We ran DFT-PBEsol on polar orthorhombic (Pca21) Hf0.5Zr0.5O2 with Al on 6.25% of the cation sites and compensating vacancies on 1.56% of the O sites ((111) film at -1% biaxial strain, one quasi-random Hf15Zr15Al2O63 cell, single domain, axis 1 the long one and 3 along the polarization as counted from fluorite) (remark: not checked against measurements) and found that its elastic constant C44 is 71 GPa, its elastic constant C55 is 52 GPa and its elastic constant C66 is 99 GPa.
We ran transition-state theory on rev-vdW-DF2//r²SCAN+rVV10 on the reaction Ru(dmpd)2 → C14H21Ru* + H* (by C-H scission; Ru(dmpd)2 = bis(2,4-dimethylpentadienyl)ruthenium) at a full inhibitor layer of acetic acid (bound by AcOH → C2H3O2* + ½ H2; 7.6 per nm²), less one molecule per cell, on bare Ru(0001) (1.57 nm² cell, gas at 10 Pa) (remark: not checked against measurements; a product has no bond to the surface, and might desorb; with estimated vibrations) and found that its log10 of the reverse rate constant in s⁻¹ (250 °C) is 2.8.
We ran PBEsol ΔSCF on r²SCAN+rVV10 geometries on a Si atom (in C6H18N3Si; bonded to 3 N, and to Ru of the surface) of reacted SiH(NMe2)3 (split into C6H18N3Si (on Ru) and H (on Ru)) on clean (110) surface of RuAl (coverage 1.00 per nm²) (remark: not checked against measurements; other products may be lower) and found that its core-level Si 2p3/2 binding-energy shift (relative to Si bonded to H and 3 N in gaseous SiH(NMe2)3, after adding the adsorbate-free surface's work function) is -0.79 eV.
When aqueous [Fe(NH3)3(H2O)3]³⁺ (octahedral, sextet) is calculated with B3LYP-D4/C-PCM with no outer waters, the highest harmonic wavenumber is 3796 cm-1.
We ran DFT (r2SCAN) on a Ga atom (bonded to 4 O; 3.55 Å from the defect) at an O vacancy holding one H (charge +1; as H on metal; the missing O was bonded to 1 Ga and 3 Zn; nearest metals Zn at 1.8 Å, Zn at 1.9 Å, Zn at 2.6 Å, Ga at 3.0 Å and In at 3.4 Å) in a-InGaZnO$_4$ (remark: not checked against measurements; a learned potential made the glass; without the cell's charged background, about 0.2 eV higher per unit of positive charge; with the core hole its sign may differ) and found that its initial-state Ga 1s binding-energy shift (relative to its element's mean in the defect-free film) is 0.06 eV and its initial-state Ga 1s binding-energy shift (relative to the same atom without the defect) is -0.15 eV.
When InAuLi$_2$ (F-43m) is calculated with DFT (r2SCAN) (remark: not checked against measurements), the share of the projected density of states at the Fermi level (Li s orbitals) is 6 %, the share of the projected density of states at the Fermi level (Li p orbitals) is 5 %, the share of the projected density of states at the Fermi level (Au s orbitals) is 4 %, the share of the projected density of states at the Fermi level (Au p orbitals) is 6 %, the share of the projected density of states at the Fermi level (Au d orbitals) is 8 % and the share of the projected density of states at the Fermi level (In s orbitals) is 5 %.
We ran ωB97M(2)//PBE0-D3(BJ) on the gas-phase reaction SnMe3Et → SnHMe3 + C2H4 (remark: not checked against measurements) and found that its reaction enthalpy at 298 K is 108.5 kJ/mol.
We ran r²SCAN+rVV10 on Ir 2-atom cluster on dimerized Si(100)-(2×1) carrying a single Cl on every dimer atom (lowest form found, including any reaction with the surface) (remark: this method missed its lab check; may include a change of the surface itself; an atom lies within the surface; it reacts with the surface, and a lower structure may well be missing) and found that its energy per atom relative to the bulk metal is 1.30 eV and its binding energy per atom against free atoms (positive if bound) is 6.28 eV.
We ran transition-state theory with Eckart tunneling on PW6B95-D3(BJ)//ωB97X-D3(BJ) on the gas-phase ligand exchange Si(CH3)3(N(CH3)2) + AlH3 → SiH(CH3)3 + AlH2(N(CH3)2) (remark: not checked against measurements; overstated, as the saddle lies below the reactants) and found that its log10 of the rate constant in cm³ molecule⁻¹ s⁻¹ (100 °C, high-pressure limit) is -12.4, its log10 of the rate constant in cm³ molecule⁻¹ s⁻¹ (200 °C, high-pressure limit) is -12.9, its log10 of the rate constant in cm³ molecule⁻¹ s⁻¹ (300 °C, high-pressure limit) is -13.2 and its log10 of the rate constant in cm³ molecule⁻¹ s⁻¹ (400 °C, high-pressure limit) is -13.4.
When rock-salt MgO with 1 Be for Mg in 16 formula units ((111) film at -2% biaxial strain, space group Cm) is calculated with r²SCAN+rVV10 (remark: not checked against measurements), the strain energy relative to the stress-free cell is 15.4 meV per formula unit and the mean in-plane stress (positive if tensile) is -7.9 GPa.
When cleavage of hydrogen from surface-bound SiHF$_2$, with SiF$_2$ and H both staying adsorbed, on Mo$_3$Si(110) terminated by silicon is calculated with harmonic transition-state theory on RPBE//rev-vdW-DF2, the log10 of the forward rate constant in s⁻¹ (200 °C) is 8.9, the log10 of the forward rate constant in s⁻¹ (300 °C) is 9.7, the log10 of the forward rate constant in s⁻¹ (400 °C) is 10.2 and the log10 of the backward rate constant in s⁻¹ (300 °C, per site at unit coverages) is 12.5.
We ran LAK on r²SCAN geometries on an O atom (bonded to 3 Zn; to 4 Zn without the defect; 1.62 Å from the defect) at an O vacancy holding two H (charge +2; as one H on metal and a hydroxyl; the missing O was bonded to 1 In and 3 Zn; nearest metals Zn at 1.9 Å, Zn at 1.9 Å, In at 2.4 Å, Zn at 2.5 Å and Zn at 3.0 Å) in a-InZnO (In:Zn = 1:3) (remark: such values missed their lab check; a learned potential made the glass; the sign means little, as η is near 1) and found that its quadrupole coupling C_Q of ¹⁷O is -3.29 MHz.
We ran rev-vdW-DF2 on solid Al(C4H14BN2)2H (C4H14BN2 has SMILES CN(C)[BH2-]N(C)C) (molecular crystal, space group Pnn2, 2 formula units per primitive cell, an ordered model of a disordered crystal) (remark: this method missed its lab check on differences between like compounds) and found that its change in zero-point energy on sublimation is -0.9 kJ/mol.
We ran ωB97X-D3(BJ) on gaseous Si(O)HMe⁻ (doublet, anion of: hydrido(methyl)oxosilicon) and found that its Si-O distance is 1.568 Å, its Si-H distance (center to ligand) is 1.537 Å, its Si-C distance is 1.921 Å, its C-Si-H angle is 102 degrees, its C-Si-O angle is 116 degrees and its H-Si-O angle is 116 degrees.
We ran optB88-vdW//r²SCAN+rVV10 on the reaction Ru(EtCp)2 → C14H17Ru* + H* (by C-H scission; Ru(EtCp)2 = bis(ethylcyclopentadienyl)ruthenium) at a full inhibitor layer of pyridine (bound by pyridine → C5H4N* + ½ H2; 4.7 per nm²) on bare (111) face of copper (1.48 nm² cell) (remark: not checked against measurements; the inhibitors move aside, over an unknown barrier) and found that its transition-state energy (relative to the separated reactants) is 1.98 eV, its activation barrier (from the adsorbed state) is 2.74 eV, its shift of the transition-state energy by the inhibitor (inhibited less uninhibited surface, each at its best site) is 1.81 eV and its reaction energy (from the separated reactants to the adsorbed products) is 1.53 eV.
When the reaction [C4H9O3P]H* + Hf(NMe2)4 → [C4H9O3P]Hf(NMe2)3* + HNMe2 (Hf(NMe2)4 = tetrakis(dimethylamido)hafnium) at a full inhibitor layer of butylphosphonic acid (bound by BuPO3H2 + OH* → PC4H10O3* + H2O; 4.7 per nm²) on a-Ta$_2$O$_5$ (4.7 OH/nm²) (1.27 nm² cell, gas at 10 Pa) is calculated with transition-state theory on ωB97M-V//r²SCAN+rVV10 (remark: not checked against measurements; an unconfirmed saddle; one patch of a glass that a learned potential made; the separated products may be too high; the slab has a lower form; with estimated vibrations), the log10 of the net rate per site in s⁻¹, ignoring competing reactions (150 °C) is -6.8, the log10 of the net rate per site in s⁻¹, ignoring competing reactions (250 °C) is -6.3 and the log10 of the net rate per site in s⁻¹, ignoring competing reactions (350 °C) is -6.0.
When an unsupported 6-cation-layer (100) slab cleaved from ferroelectric o-HfO$_2$ (Pca21) (polar axis c, with 2 × (O replaced by 2 F) on each face per 25 Å² cell) is calculated with r²SCAN+rVV10 (remark: not checked against measurements), the change from the bulk in the spacing between cation layers 1 and 2 (counted from the surface, mean of both faces) is 1.0 %, the change from the bulk in the spacing between cation layers 2 and 3 (counted from the surface, mean of both faces) is 0.1 % and the change from the bulk in the spacing between cation layers 3 and 4 (counted from the surface, mean of both faces) is 0.1 %.
We ran LAK + Landauer transport on interstitial C at the asymmetric 61.9° grain boundary (1 -5 5)/(-7 -1 1) (Σ17) in bcc Mo (site ranked 34 of 64 from the most stable by a learned potential, 0.71 solute atoms per nm²) (remark: the same calculation in r2SCAN missed its lab check on pure metals' clean boundaries; may depend on the cell's size) and found that its specific resistance added to the clean boundary's is -0.034 fΩ m², its specific resistance is 0.990 fΩ m², its mean electron reflection probability (incident from the (1 -5 5) grain) is 52.2 %, its mean electron reflection probability (incident from the (-7 -1 1) grain) is 54.9 % and its Landauer conductance per area is 0.5407 ×10¹⁵ S/m².
When a Ta atom (bonded to 4 N at 2.12 to 2.25 Å and 1 O at 2.28 Å; in the electrode's outer plane) in a stack of TaN(001)/m-HfO$_2$(001)/TaN(001) MIM structure is calculated with r²SCAN ΔSCF (remark: atoms' shifts narrowly missed their lab check; one small model of the interface; the stack has a lower, rebuilt form), the difference of the Ta 4f binding energy from that of gaseous TaF5 (the solid's counted from the Fermi level, and the gas's from the vacuum level) is -12.12 eV and the core-level Ta 4f binding-energy shift (relative to the mean line inside the electrode) is -0.17 eV.
When zinc at the coincidence-lattice interface of molybdenum (110) with the aluminum-terminated (0001) face of α-phase Al$_2$O$_3$ (one solute atom per 0.77 nm², matched at 11:4 surface cells, rotated by 7.1°, Al2O3 strained by 2.4% and -3.9%) is calculated with RPBE (remark: the same calculation in r2SCAN missed its lab check; an idealized interface, with no sites tried inside the Al2O3; the cell's two interfaces act on each other across the thin layer), the Rice-Wang change in the work of separation per solute atom (negative if embrittling) (solute on the Mo fracture surface) is -0.71 eV.
We ran DFT (r2SCAN) on an H atom (neighbours In at 1.83 Å (which has 4 O), In at 1.94 Å (4 O); nearest O at 2.66 and 2.75 Å) at an O vacancy holding one H (charge +1; as H on metal; the missing O was bonded to 3 In; nearest metals In at 2.0 Å, In at 2.3 Å, In at 2.4 Å, In at 3.1 Å and In at 3.6 Å) in amorphous multicomponent oxide with In, Ga and Zn cations in a mole ratio of 10:1:1 (remark: such values missed their lab check, which had only other elements; a learned potential made the glass) and found that its quadrupole coupling C_Q of ²H is 0.064 MHz and its field-gradient asymmetry η is 0.31.
We ran optB88-vdW//rev-vdW-DF2 on Al(C$_2$H$_5$)$_2$I* dissociation into Al(C$_2$H$_5$)I* and C$_2$H$_5$* on the Al/Sc-terminated Al$_3$Sc(111) surface (remark: this method puts whole depositions too far uphill; an adsorbate has partly split) and found that its reaction energy (each species adsorbed separately) is 0.13 eV.
When the transition state in the aqueous cleavage of the Si-O bond of Si(CH3)3-OSi(OH)3 (a cluster model of a silylated oxide or low-k film) by H2SO4 (3 further explicit waters, etchant at 1 mol/L, its parts already together, direct path with no adduct; at this point: Si-O forms, Si-O breaks and 2 H transfers) is calculated with ωB97M-V/SMD//B3LYP-D4, the Si-O Wiberg bond order (bond to the leaving group) is 0.35, the intrinsic atomic orbital charge on the central Si is 1.49 e, the intrinsic atomic orbital charge on the leaving O is -0.85 e and the Si-O Wiberg bond order (forming bond) is 0.27.
We ran PBE0-D3(BJ) on gaseous AlH3(OMe2) and found that its dipole moment is 4.98 D, its HOMO energy is -7.41 eV, its calculated HOMO-LUMO gap is 6.96 eV, its zero-point energy is 269.2 kJ/mol, its standard entropy at 298 K is 340 J/(mol K) and its harmonic wavenumber of the strongest infrared band is 762 cm-1.
We ran LC-ωPBE-D3(BJ)/SMD//B3LYP-D4 on the aqueous cleavage of the Si-O bond of Si(OH)-O at a bridgehead of the cage Si(OSiH2O)3SiH (a cluster model of SiO2) by HF with H3O⁺ (3 further explicit waters, etchant at 1 mol/L, its parts already together, associative path) (remark: this method missed its lab check; the change with temperature is unreliable) and found that its log10 of the Eyring rate per bond in s⁻¹ (80 °C, 1 mol/L of preassociated etchant) is 0.1.
When CHCHCHCO adsorbed on Rh(211) is calculated with r²SCAN+rVV10//rev-vdW-DF2 (remark: the same calculation in rev-vdW-DF2 missed its lab check; the slab's lower magnetic state isn't used), the formation energy (against CH4(g), H2O(g) and H2(g)) is 4.00 eV.
We ran LDA + Kubo-Greenwood on PBEsol geometries on randomly placed Nb vacancies in Al3Nb (I4/mmm) (D022 structure, 3.1 per 100 lattice sites, or 12% of the Nb sites, atoms at rest, averaged over directions) (remark: not checked against measurements; the true value may be far higher, owing to localization; the host has few or slow carriers, so it may be off severalfold) and found that its residual resistivity is 452 μΩ cm and its residual resistivity per defect concentration is 140 μΩ cm per % of sites.
When an O atom (bonded to 1 In and 2 Ga at 1.81 to 2.19 Å) in amorphous multicomponent oxide with In, Ga and Zn cations in a mole ratio of 2:3:1 (defect-free, quenched sample 1) is calculated with HSE06 on r²SCAN geometries (remark: such values missed their lab check; a learned potential made the glass), the quadrupole coupling C_Q of ¹⁷O is 5.83 MHz.
When a surface Co atom (bonded to 9 Co, and to Cl of the adsorbate; 0.1 Å above the adsorbate-free surface's top heavy atom; one of 3 alike) beside reacted SiMe3Cl (split into C2H6Si (on Co), CH3 (on Co) and Cl (on Co)) on bare Co(0001) (coverage 1.19 per nm²) is calculated with RPBE ΔSCF on r²SCAN+rVV10 geometries (remark: its lab check passed, but had no case like this; other products may be lower; about the mean of a spin-split line), the core-level Co 2p3/2 binding-energy shift (relative to the substrate's own line) is -0.18 eV.
We ran BEEF-vdW on rescaled rev-vdW-DF2 geometries on the γ-TiAl(110) slab with one C-for-Al substitution 5.5 Å from its Al-terminated surface (indices of the four-atom cell, C relaxes off the site) (remark: the same calculation in rev-vdW-DF2 missed its lab check on pure metals) and found that its substitution energy (C taken from gaseous CH4 minus 2 H2, Al returned to solid Al) is 3.34 eV.
We ran LDA on r²SCAN+rVV10 geometries on a freestanding HfO$_2$ membrane with (101) faces and 6 cation layers, derived from the tetragonal P42/nmc polymorph (indexed on a 3.6 × 3.6 × 5.2 Å cell, bare, doped with 1 Al for Hf and 1 F for O per 45 Å² cell, dopants in the second cation layer) (remark: the same calculation in r2SCAN+rVV10 missed its lab check; the doped film is only metastable; the doped film is only metastable with the dopants in the middle) and found that its segregation energy from the film's middle (negative if favorable) is -0.018 eV per Al.
When W$_2$As$_3$ (C2/m) (r2SCAN structure, axes b < c < a) is calculated with DFT (r2SCAN), the product ρλ of resistivity and mean free path (constant mean free path, from the conductivity's mean over directions) is 29.8 ×10⁻¹⁶ Ω m².